Compound & Space group & System & Theory & Result & measured \\
\hline
Ni$_{2}$MnOsO$_{6}$ & R3 & - & r²SCAN+U & energy of formation -1.4 eV/atom & - \\
RbScSiO4 & I-4 & - & r²SCAN & net moment 0.0 μB/atom & - \\
Re$_{5}$Os$_{3}$Pd$_{4}$ & R3m & no spin & r²SCAN & energy of formation 0.0 eV/atom & - \\
MnHf(BO$_{3}$)$_{2}$ & R$\bar{3}$ & start: r²SCAN & G0W0 from r²SCAN & band gap by G0W0 from r2SCAN 6.38 eV; least direct gap within one spin by G0W0 from r2SCAN 6.39 eV; splitting of the conduction edge between the spins by G0W0 from r2SCAN 0.00 eV; splitting of the valence edge between the spins by G0W0 from r2SCAN 0.00 eV & - \\
Zr$_{2}$SnO$_{2}$Se$_{4}$ & R$\bar{3}$m & - & r²SCAN+rVV10 & volume 21 Å³/atom & - \\
ordered Cs$_{0.5}$Na$_{0.5}$GeCl$_{3}$ & Fm$\bar{3}$m & - & HSE & theoretical least direct gap 1.14 eV & - \\
BaMgMnBi$_{2}$ & P4/nmm & - & r²SCAN & density 6.73 g/cm³; energy above competing phases 18 meV/atom; cohesive energy 2.96 eV/atom & - \\
ordered AsSe$_{0.5}$S$_{0.5}$ & P2$_{1}$ & - & HSE & theoretical band gap 1.4 eV & - \\
TiV$_{2}$O$_{7}$ & P6$_{3}$/mmc & - & r²SCAN & net moment 0.0 μB/atom & - \\
LuAgTe2 & P2/m & - & r²SCAN+rVV10 & energy of formation -1.0 eV/atom & - \\
PbGeO3 & R-3 & - & r²SCAN & energy of formation -1.6 eV/atom & - \\
Y3Th3O4Te10 & Amm2 & - & r²SCAN+rVV10 & density 7.75 g/cm³; energy above competing phases 50 meV/atom; cohesive energy 5.54 eV/atom; states at Fermi level 0.35 per eV per atom & - \\
Ni$_{3}$TeO$_{6}$ & R3 & - & r²SCAN & bulk modulus 185 GPa & - \\
KTlTe2 & I4/mcm & - & HSE & theoretical band gap 0.6 eV & - \\
Ba$_{2}$FeO$_{4}$ & Cmce & - & PBEsol+U & electronic permittivity 7.61; lowest optical vibration at Γ 86 cm⁻¹; highest vibration at Γ, with the longitudinal shift 578 cm⁻¹ & - \\
Cu$_{9}$O$_{2}$(PO$_{4}$)$_{4}$(OH)$_{2}$ & P$\bar{1}$ & - & r²SCAN & spin polarisation of a current along its best direction 0.0 %; largest altermagnetic splitting 0.00 eV; mean altermagnetic splitting 0.000 eV & - \\
RbTaO$_{2}$(SeO$_{4}$) & P2$_{1}$/m & - & r²SCAN & energy of formation -1.9 eV/atom & - \\
Li$_{2}$EuGeS$_{4}$ & I$\bar{4}$2m & - & r²SCAN+rVV10 & theoretical least direct gap 0.34 eV & - \\
CoV$_{2}$O$_{6}$ & C2 & - & r²SCAN+U & energy of formation -2.1 eV/atom & - \\
Cr3F7 & P-1 & - & r²SCAN+U & volume 13 Å³/atom & - \\
La$_{4}$ReI$_{5}$ & C2/m & - & r²SCAN & net moment 0.0 μB/atom & - \\
PdPtBr4 & P-1 & - & r²SCAN+rVV10 & energy of formation -0.3 eV/atom & - \\
Mg$_{3}$WO$_{6}$ & R$\bar{3}$ & - & r²SCAN & volume 11 Å³/atom & - \\
RbBi2CuSe3S & Cmcm & - & r²SCAN+rVV10 & net moment 0.0 μB/atom & - \\
Na$_{3}$Ti$_{4}$O$_{9}$ & C2/m & - & r²SCAN & energy of formation -2.9 eV/atom & - \\
CaBiMn2O6 & P21/m & - & r²SCAN & net moment 0.7 μB/atom & - \\
MnPdP & P$\bar{6}$2m & - & r²SCAN & energy of formation -0.5 eV/atom & - \\
Ba$_{4}$Bi$_{2}$O$_{9}$ & P$\bar{3}$m1 & - & HSE & theoretical least direct gap 1.70 eV & - \\
LiNbF$_{6}$ & R$\bar{3}$ & - & r²SCAN & net moment 0.0 μB/atom & - \\
wurtzite MgS & P6$_{3}$mc & - & GGA-PBE & density 2.03 g/cm³; cohesive energy 3.72 eV/atom & MgS (Fm-3m): density 2.66 g/cm³ (calculated from X-ray cell), cohesive energy 739 kJ/mol (heats of formation) \\
Al3CrO6 & R3 & - & GGA-PBE & density 4.20 g/cm³; energy above competing phases 27 meV/atom; cohesive energy 6.02 eV/atom & - \\
Bi4CdTe7 & P-3m1 & - & HSE & theoretical band gap 0.9 eV & - \\